{"formula": "Si", "case": "Mn interstitial defect, charge +1, spin 2, about C3v symmetry, nucleus: Si with 4 Si at 2.34 to 2.41 Å and 1 Mn at 2.47 Å, 2.47 Å from the atom with the most spin, mean of 3 alike", "xc": "DD-PBE0 on HSE06 geometries", "remark": "the isotropic part lacks core polarization", "isotropic ²⁹Si hyperfine coupling a [MHz]": 5.25, "axial ²⁹Si hyperfine coupling b (A∥ = a + 2b) [MHz]": 1.27}